| crystal | symmetry | functional | maximum plasma energy ħω_p [eV] | plasma frequency ratio (largest/intermediate) |
|---|---|---|---|---|
| orthorhombic Ni$_{27}$Sb$_{20}$Sm$_{12}$ | Pmm2 | r2SCAN+rVV10 | 3.59 | 1.6 |
| Sm6Ni20As13 | P-6 | r2SCAN+rVV10 | 2.81 | 1.9 |
| monoclinic C$_{34}$Os$_{9}$Sc$_{27}$ | Cm | r2SCAN+rVV10 | 3.29 | 3.1 |
| monoclinic NbNi$_{4}$P$_{16}$ | C2/c | r2SCAN+rVV10 | 2.01 | 1.2 |
| tetragonal Nb$_{4}$NiP | P4/mcc | r2SCAN+rVV10 | 3.46 | 1.3 |